First-principles data

Crystal & Symmetry & System & Functional & Remark & Result \\
\hline
rock salt gallium(II) telluride & - & -1% uniaxial strain parallel to [111] & HSE06 & - & density of states within about 0.2 eV of the Fermi level 0.388 states/eV per atom; mean Fermi velocity 11.61 10⁵ m/s; energy relative to the unstrained cell -0.282 meV/atom; uniaxial stress, positive in tension 0.138 GPa \\
rhombohedral CaCdZn2Te4 & R3m & - & r²SCAN & - & mean electron mass 0.13 m_e \\
trigonal Pb2SnSTe2 & P3m1 & (0001) plane strained biaxially by +0.8% & PBEsol & - & calculated band gap 0.23 eV \\
cubic RhPt3 & Pm-3m & - & WC & - & density of states within about 0.2 eV of the Fermi level 1.837 states/eV per atom \\
orthorhombic Ir5Pt & Cmmm & - & vdW-DF2 & without LO-TO splitting & top optical phonon 165 cm-1 \\
rhombohedral LaH2I & R-3m & - & vdW-DF-cx & - & elastic constant C13 8.49 GPa; elastic constant C33 39.28 GPa; elastic constant C44 11.06 GPa; Poisson's ratio (Hill average) 0.226 \\
cubic rubidium hexabromoplatinate & Fm-3m & at the lattice parameters of Rb2PtCl6 & r²SCAN & - & calculated band gap 1.05 eV \\
orthorhombic RbTlInNbTe4 & I222 & - & r²SCAN & doubtful & hole mass (harmonic mean over directions) 0.509 m_e \\